Q: What does r2SCAN give for an O atom (bonded to 1 Ga and 3 Zn; 3.00 Å from the defect) at an O vacancy holding one H (charge +1; as H on metal; the missing O was bonded to 2 Ga and 1 Zn; nearest metals Ga at 1.9 Å, Ga at 2.0 Å, Zn at 2.6 Å, Zn at 3.0 Å and Zn at 3.4 Å) in amorphous gallium-zinc oxide (1:5 Ga:Zn) (remark: not checked against measurements; a learned potential made the glass; without the cell's charged background, about 0.2 eV higher per unit of positive charge; with the core hole its sign may differ)?
A: The initial-state O 1s binding energy relative to the average for oxygen in the defect-free film is 0.49 eV and the change in the atom's initial-state O 1s binding energy on introducing the defect is 0.25 eV.

Task: estimate the r2SCAN result for an O atom (bonded to 3 In; 3.22 Å from the defect) at interstitial H (charge +1; as a hydroxyl; nearest metals In at 2.7 Å, Zn at 2.9 Å, In at 3.0 Å, Zn at 3.0 Å and In at 3.0 Å) in amorphous indium gallium zinc oxide with an atomic ratio of In:Ga:Zn = 2:2:1 (remark: not checked against measurements; a learned potential made the glass; includes a lasting rearrangement of the glass; without the cell's charged background, about 0.2 eV higher per unit of positive charge; with the core hole its sign may differ).
Answer: initial-state O 1s binding energy relative to the average for oxygen in the defect-free film -0.59 eV and change in the atom's initial-state O 1s binding energy on introducing the defect -0.14 eV

Q: What does r2SCAN give for an O atom (neighbours Zn at 1.91 Å (which has 4 O), In at 2.04 Å (4 O), In at 2.11 Å (5 O); 2.33 Å from the defect) at an O vacancy (charge 0; the missing O was bonded to 2 In and 2 Zn; nearest metals Zn at 1.5 Å, In at 1.9 Å, In at 2.3 Å, Zn at 2.3 Å and Zn at 3.5 Å) in amorphous indium gallium zinc oxide with an atomic ratio of In:Ga:Zn = 3:1:1 (remark: not checked against measurements; a learned potential made the glass; it may ionize in a larger cell; with the core hole its sign may differ)?
A: The initial-state O 1s binding energy relative to the average for oxygen in the defect-free film is 0.35 eV and the change in the atom's initial-state O 1s binding energy on introducing the defect is 0.43 eV.

Q: What does r2SCAN give for an O atom (bonded to 1 In and 2 Zn; to 1 In, 1 Ga and 2 Zn without the defect; 2.49 Å from the defect) at an O vacancy with two H 2.2 and 4.7 Å away (charge +2; as one H on metal and a hydroxyl; the missing O was bonded to 2 In, 1 Ga and 1 Zn; the metals nearest to the vacant site are Zn at 2.0 Å, Ga at 2.1 Å, In at 2.5 Å, In at 2.9 Å and Ga at 3.2 Å) in amorphous In-Ga-Zn oxide (In:Ga:Zn = 1:2:1) (remark: not checked against measurements; a learned potential made the glass; without the cell's charged background, about 0.2 eV higher per unit of positive charge; with the core hole its sign may differ)?
A: The initial-state O 1s binding energy relative to the average for oxygen in the defect-free film is -0.01 eV and the change in the atom's initial-state O 1s binding energy on introducing the defect is 0.04 eV.

Task: estimate the r2SCAN result for an O atom (bonded to 3 Ga; 2.63 Å from the defect) at interstitial H (charge -1; as H on metal; nearest metals Ga at 1.5 Å, Ga at 2.4 Å, Ga at 2.6 Å, Ga at 3.0 Å and Ga at 3.1 Å) in amorphous gallium-zinc oxide (5:1 Ga:Zn) (remark: not checked against measurements; a learned potential made the glass; usually not the lowest form at this charge; without the cell's charged background, about 0.2 eV higher per unit of positive charge; with the core hole its sign may differ).
Answer: initial-state O 1s binding energy relative to the average for oxygen in the defect-free film -0.37 eV and change in the atom's initial-state O 1s binding energy on introducing the defect -0.02 eV

Q: What does r2SCAN give for an O atom (bonded to 1 In and 2 Ga; 3.23 Å from the defect) at an O vacancy with one H 2.8 Å away (charge -1; as H on metal; the missing O was bonded to 4 In; the metals nearest to the vacant site are In at 1.7 Å, In at 2.0 Å, In at 2.2 Å, In at 2.4 Å and Ga at 3.4 Å) in amorphous indium gallium zinc oxide with an atomic ratio of In:Ga:Zn = 3:2:1 (remark: not checked against measurements; a learned potential made the glass; it may ionize in a larger cell; metals trap two of the electrons, and in HSE06 such forms are almost never as stable as charge +1; without the cell's charged background, about 0.2 eV higher per unit of positive charge; with the core hole its sign may differ)?
A: The initial-state O 1s binding energy relative to the average for oxygen in the defect-free film is 0.21 eV and the change in the atom's initial-state O 1s binding energy on introducing the defect is -0.29 eV.

Q: What does r2SCAN give for an O atom (bonded to 2 In and 1 Ga; 2.58 Å from the defect) at interstitial H (charge -1; as a hydroxyl; nearest metals Ga at 2.3 Å, Ga at 2.5 Å, In at 2.6 Å, Ga at 2.6 Å and In at 2.9 Å) in amorphous indium-gallium oxide (1:1 In:Ga) (remark: not checked against measurements; a learned potential made the glass; metals trap two of the electrons, and in HSE06 such forms are almost never as stable as charge +1; includes a lasting rearrangement of the glass; without the cell's charged background, about 0.2 eV higher per unit of positive charge; with the core hole its sign may differ)?
A: The initial-state O 1s binding energy relative to the average for oxygen in the defect-free film is -0.07 eV and the change in the atom's initial-state O 1s binding energy on introducing the defect is -0.61 eV.

Task: estimate the r2SCAN result for an O atom (neighbours In at 2.11 Å (which has 4 O), In at 2.18 Å (6 O), In at 2.19 Å (5 O), In at 2.23 Å (5 O); 2.67 Å from the defect) at an O vacancy holding one H (charge -1; as H on metal; the missing O was bonded to 3 In; nearest metals In at 1.7 Å, In at 1.9 Å, In at 2.2 Å, In at 3.3 Å and In at 3.7 Å) in amorphous indium-zinc oxide (2:1 In:Zn) (remark: not checked against measurements; a learned potential made the glass; it may ionize in a larger cell; metals trap two of the electrons, and in HSE06 such forms are almost never as stable as charge +1; without the cell's charged background, about 0.2 eV higher per unit of positive charge; with the core hole its sign may differ).
Answer: initial-state O 1s binding energy relative to the average for oxygen in the defect-free film 0.19 eV and change in the atom's initial-state O 1s binding energy on introducing the defect -0.29 eV

Q: What does r2SCAN give for an O atom (bonded to 1 Ga and 3 Zn; 3.04 Å from the defect) at an O vacancy holding two H (charge 0; as two H on metals; the missing O was bonded to 1 In, 1 Ga and 1 Zn; nearest metals Ga at 1.7 Å, Zn at 2.1 Å, In at 2.2 Å, Zn at 3.4 Å and Ga at 3.5 Å) in amorphous indium gallium zinc oxide with an atomic ratio of In:Ga:Zn = 2:1:2 (remark: not checked against measurements; a learned potential made the glass; with the core hole its sign may differ)?
A: The initial-state O 1s binding energy relative to the average for oxygen in the defect-free film is 0.61 eV and the change in the atom's initial-state O 1s binding energy on introducing the defect is 0.10 eV.

Q: What does r2SCAN give for an O atom (neighbours Zn at 1.93 Å (which has 4 O), Zn at 1.97 Å (4 O), In at 2.11 Å (6 O), Zn at 2.11 Å (4 O)) in amorphous In-Zn oxide (In:Zn = 1:1) (defect-free, quenched sample 5) (remark: not checked against measurements; a learned potential made the glass)?
A: The initial-state O 1s binding energy relative to the average for oxygen in the defect-free film is -0.01 eV.

Q: What does r2SCAN give for an O atom (bonded to 4 In; 3.03 Å from the defect) at an O vacancy (charge +2; the missing O was bonded to 4 In; nearest metals In at 2.4 Å, In at 2.4 Å, In at 2.5 Å, In at 2.6 Å and Zn at 3.7 Å) in amorphous indium-zinc oxide (5:1 In:Zn) (remark: not checked against measurements; a learned potential made the glass; without the cell's charged background, about 0.2 eV higher per unit of positive charge; with the core hole its sign may differ)?
A: The initial-state O 1s binding energy relative to the average for oxygen in the defect-free film is 0.84 eV and the change in the atom's initial-state O 1s binding energy on introducing the defect is 0.24 eV.

Q: What does r2SCAN give for an O atom (bonded to 2 Ga and 1 Zn; 3.64 Å from the defect) at an O vacancy (charge +2; the missing O was bonded to 2 Ga and 1 Zn; nearest metals Ga at 2.3 Å, Zn at 2.3 Å, Ga at 2.4 Å, Ga at 3.1 Å and Ga at 3.4 Å) in amorphous Ga-Zn oxide (Ga:Zn = 2:1) (remark: not checked against measurements; a learned potential made the glass; without the cell's charged background, about 0.2 eV higher per unit of positive charge; with the core hole its sign may differ)?
A: The initial-state O 1s binding energy relative to the average for oxygen in the defect-free film is 0.11 eV and the change in the atom's initial-state O 1s binding energy on introducing the defect is 0.39 eV.